Computed values

OsPt on amorphous ZrO2
functional: r²SCAN with HSE06 band edges
remark: a learned potential made the glass; doubtful
ΦBp: 3.11 eV

largely disordered AlLu/alumina interface, with 4.5 interfacial O atoms per nm²
functional: r²SCAN with HSE06 band edges
remark: a learned potential made the glass; doubtful
ΦBp: 5.163 eV

B₂Ca₂O₅ deposited on gallium nitride
functional: r²SCAN with hybrid band edges
remark: a learned potential made the glass
hole barrier height: 1.241 eV

crystalline ReRu on amorphous HfO2 with 4.5 O/nm² between them
functional: r²SCAN with HSE06 band edges
remark: a learned potential made the glass; doubtful
ΦBp: 3.081 eV